compound	space group	system	functional	remark	result
Cu	Fm-3m, cubic	decohesion at a (111) layer of manganese atoms substituting for copper, Mn areal density 18.09 nm⁻², i.e. 1 per 2D primitive cell, uncharged cell, interlayer spacing 2.06 Å at the cut	r2SCAN	-	traction at a rigid opening displacement of 2.2 Å 4.27 GPa
Mo	Im-3m, cubic	decohesion at a (100) layer of copper atoms substituting for molybdenum, copper sheet concentration 2.52/nm², equivalent to 1 in every 4 primitive planar cells, neutral supercell, split at an interlayer distance of 1.58 Å	r2SCAN	r2SCAN probably overstates the clean faces' magnetism	traction at a rigid opening displacement of 0.25 Å 26.9 GPa; traction at a rigid opening displacement of 0.45 Å 36.5 GPa; traction at a rigid opening displacement of 0.65 Å 39.0 GPa; traction at a rigid opening displacement of 0.9 Å 36.2 GPa; traction at a rigid opening displacement of 1.4 Å 25.4 GPa; traction at a rigid opening displacement of 2.2 Å 11.1 GPa